Simulation summary

SrPtZnAl2 in I4mm was studied in r2SCAN meta-GGA, where its lattice parameter along the a axis equals 4.281 Å, its c lattice constant equals 11.06 Å, its mass per unit volume equals 6.587 g/cc and its mean NN distance equals 2.678 Å.